DFT results

formula & symmetry & case & functional & result \\
\hline
monoclinic Hf$_{3}$Zr$_{3}$N$_{4}$O$_{6}$ & No. 8 & +2% uniaxial strain along [010] & DFT-r2SCAN & longest distance from Hf to its first shell of neighbours 2.280 Å; mean transverse strain -0.612 % \\
monoclinic hafnium oxide & - & +1.2% biaxial strain in the (001) plane & DFT-r2SCAN & longest distance from Hf to its first shell of neighbours 2.246 Å; strain normal to the (001) plane -1.073 % \\
orthorhombic Hf$_{2}$ZrV & No. 44 & -1% biaxial strain in the (001) plane & DFT-PBE & longest distance from Hf to its first shell of neighbours 3.453 Å; strain normal to the (001) plane 1.372 % \\
orthorhombic Mg$_{4}$HfTiO$_{8}$ & No. 17 & +2.4% biaxial strain in the (001) plane & DFT-r2SCAN & longest distance from Hf to its first shell of neighbours 2.137 Å; strain normal to the (001) plane -2.685 % \\
monoclinic HfNb$_{3}$Si$_{4}$ & No. 6 & +2.4% uniaxial strain along [100] & DFT-PBE & longest distance from Hf to its first shell of neighbours 2.867 Å; mean transverse strain -0.683 % \\
Hf2Ti7 & Amm2 & +3% uniaxial strain along [100] & DFT (LDA) & longest distance from Hf to its first shell of neighbours 3.071 Å; mean transverse strain -0.629 % \\
monoclinic HfNb$_{5}$N$_{6}$ & No. 12 & +1.5% uniaxial strain along [100] & DFT-PBE & longest distance from Hf to its first shell of neighbours 2.237 Å; mean transverse strain -0.506 % \\
HfZrGe2O8 & C2/m & +0.5% uniaxial strain along [010] & DFT-PBE & longest distance from Hf to its first shell of neighbours 2.113 Å; mean transverse strain -0.163 % \\
monoclinic Hf$_{5}$ZrCN$_{5}$ & No. 8 & -1.6% uniaxial strain along [001] & DFT-r2SCAN & longest distance from Hf to its first shell of neighbours 2.318 Å; mean transverse strain 0.413 % \\
orthorhombic HZO (HfZrO$_{4}$) & No. 65 & +1.5% biaxial strain in the (001) plane & DFT-PBE & longest distance from Hf to its first shell of neighbours 2.127 Å; strain normal to the (001) plane -0.883 % \\
monoclinic Hf$_{2}$Ta$_{3}$C$_{5}$ & No. 12 & -1% uniaxial strain along [010] & DFT-PBE & longest distance from Hf to its first shell of neighbours 2.308 Å; mean transverse strain 0.148 % \\
orthorhombic Hf$_{4}$TiC$_{5}$ & No. 71 & +0.8% biaxial strain in the (100) plane & DFT-r2SCAN & longest distance from Hf to its first shell of neighbours 2.323 Å; strain normal to the (100) plane -0.360 % \\
orthorhombic SrHf$_{7}$ & No. 25 & +2.25% biaxial strain in the (001) plane & DFT-PBEsol & longest distance from Hf to its first shell of neighbours 3.397 Å; strain normal to the (001) plane -1.522 % \\
Hf4Ta3 & Imm2 & at 6 GPa & DFT (LDA) & longest distance from Hf to its first shell of neighbours 3.090 Å; change in volume -3.748 % \\
monoclinic HfGeSi$_{4}$N$_{8}$ & No. 6 & -2.4% biaxial strain in the (001) plane & DFT-PBEsol & longest distance from Hf to its first shell of neighbours 2.024 Å; strain normal to the (001) plane 1.543 % \\
orthorhombic Hf$_{3}$Ni$_{2}$Si$_{3}$ & No. 63 & - & DFT-PBEsol & longest distance from Hf to its first shell of neighbours 3.389 Å \\